DFT results

NaLuTe₂ (R-3m) by HSE -> calculated direct gap Eg^dir 3.26 eV, calculated band gap including spin-orbit coupling 1.61 eV, crystal density 6.10 g cm⁻³, signed distance to the hull of all other phases (positive above) -98 meV atom⁻¹
Ge2Sb2Se5 (P-3m1) by HSE -> calculated direct gap Eg^dir 0.46 eV